When a Ga atom (bonded to 4 O and 1 H; to 5 O without the defect; 1.77 Å from the defect) at an O vacancy holding two H (charge 0; as two H on metals; the missing O was bonded to 1 In, 1 Ga and 1 Zn; nearest metals Zn at 2.1 Å, Ga at 2.2 Å, In at 2.6 Å, Ga at 2.8 Å and Zn at 3.1 Å) in non-crystalline In–Ga–Zn oxide with [In]:[Ga]:[Zn] = 1:4:1 is calculated with DFT-r2SCAN (remark: not checked against measurements; a learned potential made the glass; with the core hole its sign may differ), the initial-state contribution to the Ga 1s binding energy shift from the average over Ga atoms in the defect-free film is 0.21 eV and the ΔE<sub>B</sub>(Ga 1s, initial state) with respect to the same site in the defect-free cell is 0.27 eV.

We ran HISS on Au on the In site in bixbyite indium(III) oxide (on the In site with 6 O neighbours at a mean 2.19 Å, net spin 1 μB at charge +1 and 0 μB at charge 0, in a metastable form at charge +1) (remark: one charge is never the lowest (negative U); the host also self-traps holes; such values missed their lab check) and found that its E<sub>em</sub> for hole capture at q = 0 (vertical, if radiative) is 0.34 eV and its optical ionization energy (vertical) for hole detrapping from charge +1 is 2.55 eV.

When transport of a substitutional Si atom with an accompanying vacancy on the Rh sublattice along the Σ3 (112)[1-10] symmetric tilt grain boundary of CsCl-prototype RhAl is calculated with DFT-PBEsol (remark: not checked against measurements; the defect's lowest form includes an antisite, and might come apart), the ΔE<sub>seg</sub> (reference: same defect in bulk RhAl, negative = segregation favored) is -1.62 eV.

We ran ωB97M-V/SMD//B3LYP-D4 on the aqueous-phase oxidation of Ga(OH)<sub>2</sub>(H<sub>2</sub>O)-PH<sub>2</sub> (a model cluster for GaP) with Cl<sub>2</sub> at the Ga-P bond (3 further explicit waters, etchant at 1 mol/L, multistep oxidation) (remark: this method missed its lab check; rough, as its top isn't a saddle; the metal has fewer neighbors than in many solids, so may react far more easily than its film; the metal may hold too few waters; ωB97M-V's barriers on metals are below measured ones) and found that its ΔE‡_elec(gas) contribution to ΔG‡ (25 °C) is -139.2 kJ/mol, its implicit solvation contribution to the free energy barrier at 25 °C is 77.3 kJ/mol, its ΔZPE‡ at 25 °C is 7.6 kJ/mol and its thermal correction to ΔH‡ at 25 °C (ZPE not included) is -4.1 kJ/mol.

We ran HSE06 on r²SCAN geometries on an O atom (bonded to 1 Ga and 3 Zn; 3.39 Å from the defect) at an O vacancy (charge +2; the missing O was bonded to 2 Ga and 2 Zn; nearest metals Ga at 2.1 Å, Zn at 2.2 Å, Zn at 2.5 Å, Ga at 2.6 Å and Ga at 3.4 Å) in amorphous In-Ga-Zn oxide (In:Ga:Zn = 1:2:1) (remark: such values missed their lab check; a learned potential made the glass) and found that its ¹⁷O quadrupole coupling constant (C_Q) is -3.17 MHz.

We ran DFT-r2SCAN on the N-S pair (N<sub>O</sub>–S<sub>O</sub>) in beta-gallium(III) oxide (charge +3, at a 3-fold site of O, C1 symmetry, local vibrational mode: the only one, shared by the defect's N and S) and found that its fraction of the mode's kinetic energy localized on the defect's N atom is 0.67 and its fraction of the mode's kinetic energy localized on the defect's S atom is 0.28.

We ran LAK on r²SCAN geometries on an O atom (bonded to 3 Ga; 3.80 Å from the defect) at an O vacancy (charge 0; the missing O was bonded to 3 Ga; nearest metals Ga at 1.6 Å, Ga at 1.6 Å, Ga at 2.9 Å, Zn at 3.7 Å and Ga at 3.7 Å) in amorphous Ga-Zn oxide (Ga:Zn = 5:1) (remark: such values missed their lab check; a learned potential made the glass) and found that its ¹⁷O quadrupole coupling constant (C_Q) is 5.45 MHz.

We ran PBEsol on HSE06 geometries on the Ca-F pair (Ca<sub>Al</sub>–F<sub>O</sub>) in alpha-aluminum oxide (#167) (charge +2, spin 1, about C1 symmetry, nucleus: F with 2 Al at 1.84 to 2.01 Å and 1 Ca at 2.10 Å, part of the defect, 5.7 Å from the atom with the most spin) and found that its N↑ − N↓ in the atom's Voronoi cell is 0.000 electrons.

When the gas-phase proton-transfer reaction GaF<sub>3</sub> + HBr → GaBrF<sub>2</sub> + HF is calculated with ωB97X-D3(BJ), the newly formed Ga–Br bond distance in product 1 is 2.23 angstrom, the BO_Mayer(Ga–Br) of the new bond in product 1 is 1.21, the Hirshfeld stockholder charge on the first product's gallium atom is 0.68 e, the H-F bond length in the second product (bond formed by the reaction) is 0.93 angstrom and the Mayer bond order of the second product's new hydrogen–fluorine bond is 0.97.

When Rh on the Cd site in wurtzite cadmium sulphide (in the growth that favours it most, with chemical potentials relative to the elements of -0.24 eV for Rh and -0.64 eV for Cd) is calculated with r²SCAN+rVV10 with HSE06 band edges (remark: the defect may not keep this charge in a larger cell; an unsure finite-size correction; not checked against measurements), the formation energy in the +3 charge state with the Fermi level at the valence band maximum is 1.24 eV.

When Ag on the Si site in 3C-silicon carbide (#216) (3C polytype, charge -2, spin 1/2, about C3v symmetry, nucleus: Si with 4 C at 1.84 to 1.91 Å, 1.84 Å from the atom with the most spin, mean of 3 alike) is calculated with DD-PBE0 on HSE06 geometries (remark: the isotropic part lacks core polarization), the ²⁹Si a<sub>iso</sub> is 19.9 MHz and the silicon-29 dipolar hyperfine coupling constant (A∥ − A<sub>iso</sub>)/2 is 0.15 MHz.

We ran HSE06 ΔSCF on r²SCAN+rVV10 geometries on a surface O atom (bonded to 2 Hf; 0.1 Å below the adsorbate-free surface's top heavy atom) beside intact adsorbed RuCp2 on bare (001) surface of monoclinic HfO<sub>2</sub> (coverage 0.95 per nm²) (remark: its lab check passed, but had no case like this; the surface is metastable, as it has a lower form; a bond of the surface opens) and found that its O 1s core ionization energy (relative to the vacuum level of the surface with no adsorbate, calibrated using one experimental peak) is 534.80 eV and its O 1s binding energy shift relative to the substrate peak is -1.25 eV.

We ran HSE06 on r²SCAN geometries on a single Ir impurity atom in a bond-switched amorphous SiO<sub>2</sub> network at ordinary density (mean over cells' lowest sites) (remark: not checked against measurements; the glass is a bond-switching model; inside a band) and found that its E(3+/2+) - E<sub>VBM</sub> is -0.29 eV.

When the band of the skeletal bend at N bonded to two C and Hf (mixed with the skeletal bend at Hf bonded to three N and Si; the 3rd highest in wavenumber of 3 such; 2 modes per cell) at the reacting site after the step Si-H* + Hf(NEt2)4 → Si-Hf(NEt2)3* + HNEt2 on Si(100)-(2×1), with one H on each dimer atom (1.2 nm² cell) is calculated with rev-vdW-DF2 (remark: not checked against measurements; the product may have lower forms), the surface-normal component of the infrared intensity per cell is 2.4 km/mol.

We ran DFT-HSE06 on vacancy-assisted diffusion of substitutional Sn on Zn sites in zinc-blende ZnS (path: the lowest for long-range travel, charge 0) (remark: a rival form or path lies close; not checked against measurements) and found that its lowest eigenvalue of the saddle-point elastic dipole tensor relative to the orientation-averaged ground state (positive for lattice expansion) is -1.2 eV, its ΔP<sub>2</sub> (ΔP<sub>1</sub> ≤ ΔP<sub>2</sub> ≤ ΔP<sub>3</sub>), principal values of the saddle-point elastic dipole minus the orientation-averaged ground-state dipole, positive = expansive is 3.1 eV and its max. principal value of the migration dipole tensor, transition state minus orientational average of the ground state (> 0 for expansion) is 5.0 eV.

When the aqueous cleavage of the Si-H bond of SiH2(GeH3)-H (a cluster model of SiGe) by HF with H3O⁺ (3 further explicit waters, etchant at 1 mol/L, its parts already together, direct path with no adduct) is calculated with ωB97M-V/SMD//B3LYP-D4 (remark: this method missed its lab check), the Gibbs free energy of the reactant complex relative to the separated reactants at 25 °C is 30.6 kJ/mol, the ΔG‡ vs. separated reactants (Si–F formation, Si–H cleavage, 3 H transfers, 25 °C) is 97.9 kJ/mol and the Gibbs free energy of the product complex relative to the separated reactants at 25 °C is -48.0 kJ/mol.

We ran rev-vdW-DF2 on the reaction MoO2Cl2* + Si* → MoO2Cl* + SiCl* on Si-terminated Mo3Si(110) precovered with 11.8 O per nm² (1.35 nm² cell) (remark: this method puts whole depositions too far uphill; the surface itself rearranges; the layer rearranges into a higher form than its reference, and a lower one may exist; it may split as it lands; an adsorbed state may be short-lived; the layer has a lower arrangement that the search missed) and found that its reaction energy with each species adsorbed separately is -1.02 eV.

When a single Pt atom adsorbed on Mo(100) is calculated with r²SCAN+rVV10 (remark: this method missed its lab check on barriers; the slab's magnetism may be an artefact), the E<sub>a</sub> for hopping along the fast-diffusion direction is 0.946 eV and the activation energy for surface diffusion by hopping, second-lowest-barrier direction is 1.104 eV.

When H interstitial in amorphous In-Hf-Zn-O (In:Hf:Zn = 3:1:2) (145-atom sample no. 2) is calculated with DD-PBE0 (remark: a learned potential made the glass; not checked against measurements), the E<sub>CBM</sub> − ε(+1/-1) for the lowest-energy site at each q (hydride only at q = -1) is -0.39 eV and the E<sub>C</sub> − ε(+1/-1) with each charge state at its lowest-energy site is -0.34 eV.

We ran ωB97M-V/SMD//B3LYP-D4 on the cleavage of the Ge-N bond by aqueous F⁻ in the GeF<sub>3</sub>-NH<sub>2</sub> cluster model of an oxidized Ge nitride surface (3 further explicit waters, etchant at 1 mol/L, associative path) (remark: this method missed its lab check; the change with temperature is unreliable) and found that its largest free energy barrier at 80 °C measured from the reactants or any preceding minimum is 71.9 kJ/mol and its common logarithm of the transition-state theory (TST) rate per bond per second in 1 molar etchant at 80 °C is 2.2.

We ran DFT-PBEsol on the band of the antisymmetric N-H stretch of NH2 bonded to Si (the lower in wavenumber of 2 such; one mode per cell) at the reacting site after the step N-H* + SiMe3(NMe2) → N-SiMe3* + HNMe2 on amorphous Si3N4 with 4.3 NH2 and 4.3 NH per nm² (1.2 nm² cell) (remark: such values missed their lab check in r2SCAN+rVV10; one small patch, and a learned potential made the glass; the product may have lower forms) and found that its harmonic frequency is 3465 1/cm.

We ran rev-vdW-DF2 on the SiH<sub>2</sub>F* → SiH<sub>2</sub>* + F* elementary reaction on Si-terminated ZrSi<sub>2</sub> ((021) facet, axes c < a < b) (remark: this method missed its lab check) and found that its activation energy from the adsorbed reactant is 0.72 eV.

We ran HSE06 on r²SCAN geometries on an O atom (bonded to 2 In and 2 Zn; 3.26 Å from the defect) at an O vacancy holding one H (charge -1; as H on metal; the missing O was bonded to 1 In and 2 Zn; nearest metals Zn at 1.9 Å, Zn at 2.0 Å, In at 2.4 Å, In at 2.7 Å and Zn at 2.8 Å) in non-crystalline In–Ga–Zn oxide with [In]:[Ga]:[Zn] = 5:1:6 (remark: such values missed their lab check; a learned potential made the glass; metals trap two of the electrons, and in HSE06 such forms are almost never as stable as charge +1) and found that its ¹⁷O quadrupole coupling constant (C_Q) is 1.83 MHz.

We ran HSE06 on r²SCAN geometries on an In atom (bonded to 5 O; 3.50 Å from the defect) at an O vacancy (charge +2; the missing O was bonded to 2 In, 1 Ga and 1 Zn; nearest metals In at 2.0 Å, Ga at 2.1 Å, In at 2.6 Å, Zn at 2.8 Å and Zn at 3.2 Å) in non-crystalline In–Ga–Zn oxide with [In]:[Ga]:[Zn] = 3:1:2 (remark: such values missed their lab check, which had only other elements; a learned potential made the glass; includes a lasting rearrangement of the glass; the sign means little, as η is near 1) and found that its ¹¹⁵In NMR quadrupolar coupling parameter C_Q is -143 MHz.

We ran harmonic transition-state theory on optB88-vdW//rev-vdW-DF2 on AlCl3* dissociation to AlCl2* and Cl* on the Al/Ni-terminated NiAl(110) surface at a preadsorbed CO coverage of 8.5 nm⁻² (simulation cell of 0.94 nm² in the surface plane) (remark: the same calculation in rev-vdW-DF2 missed its lab check on clean surfaces' barriers; the barrier may be too high, as the path starts above the reactants' lowest state; the saddle has no imaginary mode on a rigid slab; any barrier to entering the layer is left out; may be too fast, as any rise to the separated fragments isn't counted) and found that its log₁₀ of the reaction probability per gas-surface collision at 300 °C, without blocking by the layer is -2.6.

We ran rev-vdW-DF2 on an isolated Fe adatom on the bare InP(110) surface (remark: the same calculation in r2SCAN+rVV10 missed its lab check on barriers; the adatom is metastable, as it's lower once it enters or rearranges the surface; it may sink or react before it hops; it lies within the top layers, so is no ordinary adatom; assumes that the spin changes freely along the path; functionals disagree on its spin) and found that its E<sub>a</sub> for hopping along the fast-diffusion direction is 0.496 eV and its activation energy for surface diffusion by hopping, second-lowest-barrier direction is 1.325 eV.

We ran DFT-PBEsol on amorphous Ta54Al36N10 (melt-quenched) (remark: a learned potential made the glass) and found that its density d is 11.4 g/cm3.

We ran r²SCAN+rVV10 on Si impurity replacing Hf at the 180° DW on (010) in the polar o-phase (Pca2_1) of HfO<sub>2</sub> (with the tetragonal pattern kept and the polar layers in register, at +1% biaxial strain across the polar axis, charge 0, defect at (0, 0, 0) of the non-polar parent's cell, one defect per 53 Å² of wall, wall moving with oxygen staying in its cation tetrahedron) (remark: not checked against measurements; the wall slides freely from some places) and found that its overall energy barrier for the domain wall to pass the defect, easier direction is 1.220 eV and its E<sub>a</sub> for domain-wall motion past the defect (overall, hard direction) is 1.220 eV.

When the reaction GeH3(g) + H* → GeH4(g) (abstraction by a radical) at a surface Ge atom next to Ge on H-covered Si(001)-2×1 (2.36 nm² cell) is calculated with r²SCAN+rVV10, the difference in surface-normal dipole per cell, reacted surface without any gaseous product minus the step's starting surface (positive towards the vacuum) is -0.01 e Å.

When a W atom (in F5W; bonded to 5 F, and to Ir of the surface) of the adsorbed product of the step WF6 → WF5* + F* on bare Ir(111) surface (coverage 0.98 per nm²) is calculated with r²SCAN+rVV10 (remark: the product may have lower forms), the distance from W to its nearest bonded F neighbour is 1.83 angstrom, the length of the longest tungsten–fluorine bond is 1.98 angstrom, the bond length between adsorbate W and surface Ir is 2.39 angstrom and the vertical distance above the highest heavy atom of the adsorbate-free surface is 2.6 angstrom.

We ran RPBE on rescaled r²SCAN geometries on interstitial B (B<sub>i</sub>) diffusion in ruthenium(IV) oxide (#136) (remark: not checked against measurements; run without spin, though r2SCAN would give the crystal moments) and found that its activation barrier for 3D migration neglecting zero-point vibrational energy is 2.35 eV and its energy barrier to diffusion in 3D with zero-point vibrational energy from r2SCAN is 2.30 eV.

We ran PBEsol ΔSCF on r²SCAN geometries on Mg on Ga's site next to S on As's site in zinc-blende GaAs (F-43m) (charge 0, atom: S with 3 Ga at 2.45 Å and 1 Mg at 2.49 Å, part of the defect) (remark: such values missed their lab check, which had only other elements; one k-point can split like atoms by about 0.3 eV) and found that its S 2p binding energy minus that of sulfur substituting for arsenic in charge state +1 is -0.36 eV.